Relaxed structures from a DFT study of the etch step (*O)2Si(OH)2 + H2O(g) + H2O(g) → (*O)Si(OH)3 + *OH + H2O(g) (H2O breaking the Si-O back bond, with a second H2O as the proton's relay; once the site has reacted with 1 H2O) on α-cristobalite SiO2(101) with 4.9 NH2 per nm²

They can include metastable forms, forms that only their symmetry keeps from distorting, and reference structures, such as a clean host or a free molecule. Many lattices were held, and may come from another functional. Learned potentials proposed many of the starting structures, and made any amorphous part.

A slab (27 H, 7 N, 59 O and 32 Si atoms), relaxed in r2SCAN+rVV10 with the first 40 atoms held:
125
Lattice="12.8567 0 0 -2.0524 12.6918 0 0 0 25" pbc="T T F"
H 7.08 2.814 6
H 3.353 5.987 6
H -0.375 9.16 6
H 8.755 12.333 6
H 1.73 0.184 6.474
H 10.859 3.357 6.474
H 7.132 6.53 6.474
H 3.405 9.703 6.474
O 5.86 1.102 7.332
O 2.133 4.275 7.332
O 11.262 7.448 7.332
O 7.535 10.621 7.332
Si 6.589 2.542 7.355
Si 2.862 5.715 7.355
Si -0.866 8.888 7.355
Si 8.264 12.061 7.355
Si 2.254 0.295 7.843
O 9.267 0.518 7.774
Si 11.383 3.467 7.843
O 5.539 3.691 7.774
Si 7.656 6.64 7.843
O 1.812 6.864 7.774
Si 3.929 9.813 7.843
O 10.941 10.037 7.774
O 0 2.816 7.898
O 9.129 5.989 7.898
O 5.402 9.162 7.898
O 1.675 12.335 7.898
Si 5.232 0.017 8.345
O 2.383 1.84 8.29
Si 1.505 3.19 8.345
O 11.512 5.013 8.29
Si 10.634 6.363 8.345
O 7.785 8.186 8.29
Si 6.907 9.536 8.345
O 4.058 11.358 8.29
O 7.806 2.577 8.414
O 4.078 5.75 8.414
O 0.351 8.923 8.414
O 9.481 12.096 8.414
Si 5.376 4.893 8.849
Si 9.103 1.72 8.85
O 10.41 2.67 8.87
O 6.683 5.842 8.868
Si 1.649 8.066 8.851
O 2.955 9.019 8.867
Si 10.782 11.238 8.856
O -0.773 12.195 8.866
O 5.249 0.688 9.811
O 1.544 3.837 9.82
O 10.683 6.997 9.823
O 6.932 10.164 9.83
O 5.162 4.315 10.347
O 8.886 1.158 10.357
O 1.437 7.502 10.35
O 10.61 10.673 10.361
Si 4.582 0.476 11.259
Si 0.946 3.624 11.298
O 9.279 5.373 11.333
Si 10.079 6.779 11.298
O 5.676 8.375 11.279
Si 6.356 9.848 11.306
O 1.86 11.704 11.315
O 0.195 2.194 11.354
O 3.46 1.602 11.571
O -0.089 4.816 11.625
O 9.071 7.99 11.63
Si 9.51 1.363 11.837
Si 2.025 7.667 11.849
O 5.213 10.903 11.755
O 10.963 0.686 11.942
O 7.229 3.811 11.94
Si 5.742 4.434 11.851
O 3.497 7.011 11.935
Si -1.678 10.854 11.869
H 6.644 0.753 11.956
O -0.198 10.231 12.016
H 5.573 11.655 12.249
O 9.624 2.914 12.264
O 2.153 9.216 12.295
O -1.585 12.411 12.3
O 5.766 0.717 12.359
Si 12.475 1.094 12.394
O 2.153 3.692 12.379
Si 8.734 4.269 12.384
O 5.815 5.958 12.374
O 11.275 6.803 12.384
Si 5.022 7.371 12.367
O 7.568 9.956 12.371
Si 1.339 10.612 12.395
O 8.477 0.592 12.843
Si 3.393 2.718 12.758
O 4.782 3.566 12.84
Si -0.277 5.932 12.795
Si 8.878 9.105 12.797
O 1.037 6.882 12.87
O 10.185 10.062 12.876
N 5.213 8.079 13.911
N 1.637 11.288 13.932
N -0.223 1.742 13.964
H 6.429 2.36 13.954
N 8.901 4.899 13.954
H 4.949 9.054 14
H -0.379 2.744 14.066
H 8.74 5.894 14.092
H 1.367 12.256 14.095
N 3.154 1.947 14.26
N -0.532 5.178 14.301
N 8.63 8.35 14.306
H 4.046 12.072 14.257
Si 7.891 0.731 14.373
H 2.176 1.798 14.502
O 7.16 2.177 14.563
H 11.35 5.057 14.561
H 7.657 8.269 14.582
H 12.151 1.256 14.71
H 8.483 4.358 14.702
H 4.874 7.562 14.712
O 4.902 12.142 14.707
H 1.463 10.731 14.757
H 3.673 2.282 15.06
H 0.027 5.46 15.092
H 9.211 8.621 15.084
O 9.187 0.698 15.357
H 9.013 0.543 16.287

A slab (27 H, 7 N, 59 O and 32 Si atoms), relaxed in r2SCAN+rVV10 with the first 40 atoms held:
125
Lattice="12.8567 0 0 -2.0524 12.6918 0 0 0 25" pbc="T T F"
H 7.08 2.814 6
H 3.353 5.987 6
H -0.375 9.16 6
H 8.755 12.333 6
H 1.73 0.184 6.474
H 10.859 3.357 6.474
H 7.132 6.53 6.474
H 3.405 9.703 6.474
O 5.86 1.102 7.332
O 2.133 4.275 7.332
O 11.262 7.448 7.332
O 7.535 10.621 7.332
Si 6.589 2.542 7.355
Si 2.862 5.715 7.355
Si -0.866 8.888 7.355
Si 8.264 12.061 7.355
Si 2.254 0.295 7.843
O 9.267 0.518 7.774
Si 11.383 3.467 7.843
O 5.539 3.691 7.774
Si 7.656 6.64 7.843
O 1.812 6.864 7.774
Si 3.929 9.813 7.843
O 10.941 10.037 7.774
O 0 2.816 7.898
O 9.129 5.989 7.898
O 5.402 9.162 7.898
O 1.675 12.335 7.898
Si 5.232 0.017 8.345
O 2.383 1.84 8.29
Si 1.505 3.19 8.345
O 11.512 5.013 8.29
Si 10.634 6.363 8.345
O 7.785 8.186 8.29
Si 6.907 9.536 8.345
O 4.058 11.358 8.29
O 7.806 2.577 8.414
O 4.078 5.75 8.414
O 0.351 8.923 8.414
O 9.481 12.096 8.414
Si 9.107 1.724 8.835
Si 5.376 4.893 8.849
Si 1.65 8.065 8.849
Si 10.773 11.24 8.841
O 10.41 2.678 8.867
O 6.684 5.84 8.868
O 2.953 9.02 8.868
O -0.772 12.187 8.87
O 1.539 3.87 9.801
O 10.671 6.978 9.838
O 6.967 10.163 9.827
O 5.27 0.575 9.882
O 8.913 1.132 10.314
O 5.173 4.301 10.342
O 1.453 7.478 10.343
O 10.514 10.666 10.326
O 5.8 8.271 11.23
Si 1.066 3.572 11.306
Si 10.144 6.679 11.332
Si 6.395 9.78 11.288
Si 4.707 0.333 11.382
O 0.474 2.068 11.353
O 9.436 5.224 11.357
O 1.887 11.599 11.409
O 11.156 0.662 11.695
Si 9.639 1.213 11.747
O -0.218 10.052 11.729
O 5.162 10.718 11.728
O 3.648 1.504 11.754
O 7.316 3.759 11.824
Si 5.829 4.38 11.816
O -0.056 4.637 11.754
O 3.579 6.97 11.848
Si 2.085 7.574 11.828
O 9.089 7.819 11.759
Si -1.682 10.734 11.791
H 5.394 11.631 11.966
Si 12.621 0.982 12.311
O 9.674 2.736 12.303
O 2.339 3.729 12.284
Si 5.099 7.305 12.318
O 2.151 9.114 12.344
Si 1.239 10.444 12.321
O -1.482 12.263 12.321
Si 8.817 4.109 12.354
O 5.893 5.894 12.376
O 11.377 6.731 12.377
O 7.612 9.891 12.353
O 5.884 0.349 12.505
O 8.726 0.23 12.642
Si 3.49 2.729 12.826
Si -0.209 5.844 12.844
O 1.149 6.729 12.84
Si 8.891 9.028 12.836
O 10.236 9.944 12.838
O 4.936 3.496 12.851
H 6.922 12.529 13.484
N -0.216 1.608 13.902
N 5.235 8.045 13.855
H 4.974 9.026 13.88
H 12.27 2.546 14.023
H 6.279 2.631 14.022
N 8.911 4.703 13.954
N 1.088 11.017 13.953
H 0.322 11.682 14.047
Si 6.229 0.446 14.1
H 8.54 5.634 14.109
N 3.048 2.309 14.398
N -0.515 5.312 14.417
N 8.584 8.524 14.42
O 6.787 1.929 14.458
H 2.058 2.125 14.524
H 4.815 7.564 14.64
H 7.639 8.246 14.65
H 0.935 10.275 14.628
O 5.313 12.043 14.575
H 2.259 12.096 14.623
H 12.313 1.016 14.654
H 8.568 4.077 14.675
H 11.402 5.044 14.678
H 3.616 1.649 14.919
O 4.906 0.118 14.988
H 9.285 8.103 15.008
H 0.198 4.992 15.051
H 5.043 11.587 15.376

A slab (29 H, 7 N, 60 O and 32 Si atoms), relaxed in r2SCAN+rVV10 with the first 40 atoms held:
128
Lattice="12.8567 0 0 -2.0524 12.6918 0 0 0 25" pbc="T T F"
H 7.08 2.814 6
H 3.353 5.987 6
H -0.375 9.16 6
H 8.755 12.333 6
H 1.73 0.184 6.474
H 10.859 3.357 6.474
H 7.132 6.53 6.474
H 3.405 9.703 6.474
O 5.86 1.102 7.332
O 2.133 4.275 7.332
O 11.262 7.448 7.332
O 7.535 10.621 7.332
Si 6.589 2.542 7.355
Si 2.862 5.715 7.355
Si -0.866 8.888 7.355
Si 8.264 12.061 7.355
Si 2.254 0.295 7.843
O 9.267 0.518 7.774
Si 11.383 3.467 7.843
O 5.539 3.691 7.774
Si 7.656 6.64 7.843
O 1.812 6.864 7.774
Si 3.929 9.813 7.843
O 10.941 10.037 7.774
O 0 2.816 7.898
O 9.129 5.989 7.898
O 5.402 9.162 7.898
O 1.675 12.335 7.898
Si 5.232 0.017 8.345
O 2.383 1.84 8.29
Si 1.505 3.19 8.345
O 11.512 5.013 8.29
Si 10.634 6.363 8.345
O 7.785 8.186 8.29
Si 6.907 9.536 8.345
O 4.058 11.358 8.29
O 7.806 2.577 8.414
O 4.078 5.75 8.414
O 0.351 8.923 8.414
O 9.481 12.096 8.414
Si 1.65 8.066 8.85
Si 9.1 1.718 8.855
O 10.408 2.67 8.866
Si 5.375 4.892 8.852
O 6.684 5.839 8.867
O 2.956 9.017 8.868
Si 10.784 11.242 8.85
O -0.771 12.197 8.867
O 5.258 0.698 9.798
O 1.532 3.833 9.822
O 10.687 6.981 9.831
O 6.93 10.157 9.836
O 8.879 1.16 10.358
O 5.146 4.323 10.352
O 1.433 7.507 10.351
O 10.629 10.684 10.361
Si 4.631 0.518 11.258
O 0.074 2.254 11.337
Si 0.9 3.644 11.288
Si 10.067 6.808 11.304
O 5.795 8.29 11.306
Si 6.337 9.822 11.299
O 9.204 5.441 11.369
O 1.914 11.743 11.369
O 3.488 1.639 11.519
O -0.089 4.876 11.608
O 9.127 8.079 11.604
O 5.147 10.867 11.614
Si 2.014 7.691 11.849
Si 9.423 1.383 11.862
Si 5.704 4.444 11.863
Si -1.698 10.935 11.87
O 10.878 0.702 12.032
O 7.189 3.815 11.967
O 3.485 7.042 11.951
O -0.215 10.335 12.093
O 9.589 2.95 12.236
O 5.809 0.796 12.313
O 2.119 9.245 12.278
O -1.632 12.495 12.275
Si 12.4 1.161 12.408
O 2.096 3.66 12.384
Si 8.693 4.292 12.389
O 5.782 5.953 12.408
O 11.248 6.819 12.41
Si 5.01 7.384 12.397
O 7.514 9.974 12.416
Si 1.346 10.653 12.419
H 4.869 10.882 12.544
Si 3.359 2.708 12.74
Si -0.286 5.963 12.799
Si 8.853 9.143 12.79
O 8.43 0.653 12.924
O 4.735 3.579 12.854
O 1.02 6.924 12.878
O 10.12 10.183 12.874
Si 6.903 0.658 13.478
N 4.973 8.2 13.876
N -0.243 1.803 13.971
N 8.861 4.89 13.976
N 1.705 11.295 13.978
H 8.107 12.317 14.047
H 6.158 2.61 14.131
H -0.375 2.805 14.091
H 8.512 5.832 14.141
H 1.389 12.256 14.133
N 3.114 1.89 14.219
O 4.612 11.908 14.22
N -0.535 5.2 14.299
N 8.621 8.364 14.282
H 5.782 8.65 14.29
H 9.308 11.418 14.277
H 3.659 11.653 14.265
H 2.132 1.773 14.465
O 6.7 1.904 14.508
H 11.354 5.092 14.585
H 4.326 7.913 14.594
H 12.158 1.294 14.721
H 8.569 4.278 14.728
H 9.44 8.064 14.793
H 1.437 10.73 14.776
O 8.685 11.99 14.752
H 7.939 8.784 14.909
H 3.651 2.177 15.026
H 0.067 5.411 15.08
H 5.849 10.723 15.205
H 7.346 10.83 15.459
O 6.591 10.224 15.582

A slab (25 H, 7 N, 58 O and 32 Si atoms), relaxed in r2SCAN+rVV10 with the first 40 atoms held:
122
Lattice="12.8567 0 0 -2.0524 12.6918 0 0 0 25" pbc="T T F"
H 7.08 2.814 6
H 3.353 5.987 6
H -0.375 9.16 6
H 8.755 12.333 6
H 1.73 0.184 6.474
H 10.859 3.357 6.474
H 7.132 6.53 6.474
H 3.405 9.703 6.474
O 5.86 1.102 7.332
O 2.133 4.275 7.332
O 11.262 7.448 7.332
O 7.535 10.621 7.332
Si 6.589 2.542 7.355
Si 2.862 5.715 7.355
Si -0.866 8.888 7.355
Si 8.264 12.061 7.355
Si 2.254 0.295 7.843
O 9.267 0.518 7.774
Si 11.383 3.467 7.843
O 5.539 3.691 7.774
Si 7.656 6.64 7.843
O 1.812 6.864 7.774
Si 3.929 9.813 7.843
O 10.941 10.037 7.774
O 0 2.816 7.898
O 9.129 5.989 7.898
O 5.402 9.162 7.898
O 1.675 12.335 7.898
Si 5.232 0.017 8.345
O 2.383 1.84 8.29
Si 1.505 3.19 8.345
O 11.512 5.013 8.29
Si 10.634 6.363 8.345
O 7.785 8.186 8.29
Si 6.907 9.536 8.345
O 4.058 11.358 8.29
O 7.806 2.577 8.414
O 4.078 5.75 8.414
O 0.351 8.923 8.414
O 9.481 12.096 8.414
Si 5.375 4.891 8.846
Si 1.652 8.068 8.85
Si 10.783 11.242 8.849
Si 9.101 1.717 8.857
O 10.407 2.673 8.865
O 6.684 5.838 8.868
O 2.957 9.019 8.868
O -0.771 12.197 8.866
O 5.262 0.693 9.8
O 1.534 3.827 9.825
O 10.665 6.985 9.836
O 6.92 10.165 9.832
O 5.137 4.303 10.336
O 8.897 1.155 10.359
O 1.454 7.51 10.355
O 10.622 10.676 10.354
Si 4.632 0.503 11.259
O 0.087 2.229 11.338
Si 0.909 3.62 11.291
Si 10.067 6.775 11.315
O 5.83 8.264 11.268
Si 6.339 9.813 11.299
O 9.234 5.389 11.359
O 1.924 11.724 11.363
O 3.481 1.62 11.515
O -0.086 4.846 11.617
O 5.129 10.821 11.647
O 9.085 7.995 11.687
Si 5.721 4.408 11.836
Si 9.434 1.345 11.872
O 7.203 3.769 11.917
Si 2.033 7.689 11.855
Si -1.691 10.906 11.861
O 10.893 0.671 12.032
O 3.514 7.061 11.972
O -0.204 10.301 12.05
O 5.791 0.793 12.326
O 9.615 2.916 12.255
O 2.13 9.236 12.31
O -1.607 12.467 12.27
Si 12.412 1.122 12.396
O 2.105 3.645 12.387
Si 8.699 4.242 12.367
O 5.823 5.922 12.366
O 11.261 6.796 12.408
Si 5.058 7.357 12.367
O 7.531 9.988 12.395
Si 1.342 10.642 12.412
H 4.937 10.896 12.599
Si 3.37 2.691 12.734
O 4.75 3.561 12.839
Si -0.269 5.946 12.797
Si 8.855 9.154 12.792
O 8.406 0.649 12.904
O 1.042 6.899 12.871
O 10.149 10.133 12.855
Si 6.898 0.638 13.482
N 5.126 8.144 13.866
N -0.214 1.777 13.959
N 8.803 4.847 13.965
N 1.652 11.296 13.973
H 6.16 2.593 14.125
H -0.384 2.774 14.075
H 8.309 5.72 14.127
H 1.362 12.267 14.108
N 3.132 1.887 14.22
O 4.624 11.889 14.215
N -0.511 5.198 14.309
H 6.031 8.274 14.301
N 8.562 8.418 14.317
H 3.678 11.635 14.28
H 2.153 1.791 14.485
O 6.691 1.886 14.518
H 4.393 8.039 14.548
H 11.382 5.108 14.612
H 12.247 1.272 14.741
H 8.548 4.186 14.691
H 9.321 7.838 14.659
H 1.349 10.747 14.769
H 3.702 2.143 15.014
H 0.105 5.413 15.077
H 8.302 9.059 15.058

A slab (29 H, 7 N, 60 O and 32 Si atoms), relaxed in r2SCAN+rVV10 with the first 40 atoms held:
128
Lattice="12.8567 0 0 -2.0524 12.6918 0 0 0 25" pbc="T T F"
H 7.08 2.814 6
H 3.353 5.987 6
H -0.375 9.16 6
H 8.755 12.333 6
H 1.73 0.184 6.474
H 10.859 3.357 6.474
H 7.132 6.53 6.474
H 3.405 9.703 6.474
O 5.86 1.102 7.332
O 2.133 4.275 7.332
O 11.262 7.448 7.332
O 7.535 10.621 7.332
Si 6.589 2.542 7.355
Si 2.862 5.715 7.355
Si -0.866 8.888 7.355
Si 8.264 12.061 7.355
Si 2.254 0.295 7.843
O 9.267 0.518 7.774
Si 11.383 3.467 7.843
O 5.539 3.691 7.774
Si 7.656 6.64 7.843
O 1.812 6.864 7.774
Si 3.929 9.813 7.843
O 10.941 10.037 7.774
O 0 2.816 7.898
O 9.129 5.989 7.898
O 5.402 9.162 7.898
O 1.675 12.335 7.898
Si 5.232 0.017 8.345
O 2.383 1.84 8.29
Si 1.505 3.19 8.345
O 11.512 5.013 8.29
Si 10.634 6.363 8.345
O 7.785 8.186 8.29
Si 6.907 9.536 8.345
O 4.058 11.358 8.29
O 7.806 2.577 8.414
O 4.078 5.75 8.414
O 0.351 8.923 8.414
O 9.481 12.096 8.414
Si 9.104 1.722 8.845
Si 5.377 4.895 8.848
Si 1.649 8.066 8.85
O 10.408 2.672 8.87
O 6.682 5.846 8.866
O 2.955 9.019 8.866
Si 10.782 11.239 8.856
O -0.771 12.194 8.864
O 5.292 0.636 9.838
O 1.506 3.808 9.835
O 10.639 6.997 9.828
O 6.993 10.15 9.826
O 8.875 1.132 10.335
O 5.153 4.327 10.338
O 1.431 7.501 10.346
O 10.614 10.684 10.366
H 5.321 11.89 10.995
Si 4.592 0.526 11.289
O -0.008 2.243 11.338
Si 0.841 3.624 11.292
Si 10.006 6.814 11.298
O 5.566 8.49 11.345
Si 6.292 9.931 11.262
O 9.202 5.408 11.361
O 5.132 11.048 11.428
O 1.823 11.773 11.388
O 3.498 1.705 11.477
O -0.137 4.875 11.585
O 9 8.044 11.605
Si 9.379 1.352 11.86
Si 5.681 4.487 11.859
Si 1.978 7.692 11.857
Si -1.743 10.91 11.892
O 7.155 3.845 11.984
O 3.447 7.042 11.994
O 10.83 0.673 12.067
O -0.259 10.312 12.117
O 9.525 2.912 12.266
O 5.804 6.033 12.321
O 2.094 9.253 12.268
O -1.679 12.475 12.297
O 5.705 0.765 12.425
Si 12.353 1.141 12.419
O 2.002 3.613 12.42
Si 8.662 4.288 12.401
O 11.2 6.838 12.389
Si 4.975 7.418 12.402
O 7.46 10.032 12.388
Si 1.3 10.653 12.43
Si 3.341 2.747 12.728
O 8.331 0.571 12.801
O 4.635 3.718 12.817
Si -0.343 5.966 12.775
Si 8.784 9.152 12.778
O 0.963 6.929 12.864
O 10.077 10.131 12.866
Si 6.871 0.593 13.522
N 12.556 1.812 13.967
N 8.886 4.903 13.973
N 5.189 8.075 13.965
N 1.666 11.265 13.995
H -0.372 2.818 14.103
H 8.755 5.902 14.115
H 4.945 9.05 14.097
H 1.403 12.242 14.148
N 3.184 1.911 14.206
H 3.696 11.53 14.248
H 7.615 11.682 14.173
N -0.586 5.182 14.269
N 8.549 8.379 14.28
O 4.617 11.864 14.309
O 6.82 1.853 14.542
H 7.569 8.234 14.509
H 2.246 1.856 14.586
H 11.299 5.099 14.555
H 9.971 2.308 14.737
H 12.285 1.303 14.797
H 8.494 4.386 14.751
H 4.869 7.534 14.757
H 1.364 10.712 14.788
H 3.872 2.103 14.922
H 7.683 1.993 14.991
H 0.002 5.434 15.05
H 9.033 8.769 15.077
O 7.427 11.834 15.11
H 6.483 11.612 15.162
H 9.544 0.961 15.361
O 9.432 1.935 15.447

A slab (25 H, 7 N, 58 O and 32 Si atoms), relaxed in r2SCAN+rVV10 with the first 40 atoms held:
122
Lattice="12.8567 0 0 -2.0524 12.6918 0 0 0 25" pbc="T T F"
H 7.08 2.814 6
H 3.353 5.987 6
H -0.375 9.16 6
H 8.755 12.333 6
H 1.73 0.184 6.474
H 10.859 3.357 6.474
H 7.132 6.53 6.474
H 3.405 9.703 6.474
O 5.86 1.102 7.332
O 2.133 4.275 7.332
O 11.262 7.448 7.332
O 7.535 10.621 7.332
Si 6.589 2.542 7.355
Si 2.862 5.715 7.355
Si -0.866 8.888 7.355
Si 8.264 12.061 7.355
Si 2.254 0.295 7.843
O 9.267 0.518 7.774
Si 11.383 3.467 7.843
O 5.539 3.691 7.774
Si 7.656 6.64 7.843
O 1.812 6.864 7.774
Si 3.929 9.813 7.843
O 10.941 10.037 7.774
O 0 2.816 7.898
O 9.129 5.989 7.898
O 5.402 9.162 7.898
O 1.675 12.335 7.898
Si 5.232 0.017 8.345
O 2.383 1.84 8.29
Si 1.505 3.19 8.345
O 11.512 5.013 8.29
Si 10.634 6.363 8.345
O 7.785 8.186 8.29
Si 6.907 9.536 8.345
O 4.058 11.358 8.29
O 7.806 2.577 8.414
O 4.078 5.75 8.414
O 0.351 8.923 8.414
O 9.481 12.096 8.414
Si 5.377 4.895 8.848
Si 9.1 1.717 8.856
O 10.407 2.668 8.87
O 6.682 5.847 8.866
Si 1.649 8.066 8.85
O 2.954 9.02 8.866
Si 10.782 11.239 8.854
O -0.771 12.194 8.865
O 5.298 0.647 9.83
O 1.514 3.825 9.827
O 10.649 7.007 9.822
O 6.99 10.154 9.823
O 5.157 4.331 10.342
O 8.855 1.129 10.351
O 1.437 7.508 10.35
O 10.611 10.684 10.362
H 5.364 11.926 10.893
Si 4.62 0.554 11.29
O 0.015 2.261 11.325
Si 0.85 3.647 11.284
O 9.181 5.447 11.344
Si 10.003 6.841 11.287
Si 6.292 9.967 11.266
O 5.518 8.549 11.356
O 5.181 11.137 11.419
O 1.849 11.802 11.408
O 3.528 1.734 11.479
O -0.13 4.896 11.581
O 9.015 8.083 11.584
Si 9.385 1.379 11.873
Si 5.682 4.516 11.861
Si 1.975 7.71 11.863
Si -1.739 10.924 11.883
O 10.841 0.706 12.036
O 7.15 3.865 12.009
O 3.44 7.055 12.023
O -0.25 10.332 12.099
O 9.539 2.954 12.207
O 5.805 6.069 12.295
O 2.097 9.273 12.264
O -1.672 12.491 12.274
O 5.762 0.81 12.393
Si 12.361 1.157 12.398
O 2.014 3.642 12.41
Si 8.669 4.313 12.382
O 11.193 6.852 12.383
Si 4.969 7.45 12.406
O 7.455 10.028 12.389
Si 1.303 10.673 12.427
Si 3.35 2.777 12.724
O 4.638 3.755 12.833
Si -0.348 5.986 12.769
Si 8.788 9.178 12.769
O 8.361 0.654 12.888
O 0.951 6.958 12.87
O 10.091 10.145 12.868
Si 6.877 0.565 13.53
N -0.27 1.818 13.955
N 8.895 4.925 13.96
N 5.202 8.089 13.975
N 1.647 11.277 14.001
H -0.409 2.821 14.068
H 8.733 5.922 14.092
H 5.005 9.073 14.116
N 3.171 1.93 14.196
H 3.654 11.536 14.221
H 1.373 12.25 14.154
N -0.599 5.204 14.263
N 8.559 8.388 14.264
O 4.581 11.848 14.304
H 11.281 5.093 14.524
H 7.588 8.285 14.543
O 6.728 1.797 14.614
H 2.222 1.874 14.553
H 12.184 1.324 14.74
H 8.459 4.404 14.71
H 4.864 7.553 14.762
H 1.341 10.716 14.786
H 3.842 2.131 14.924
H 9.141 8.654 15.044
H -0.031 5.466 15.055
H 6.864 1.507 15.519
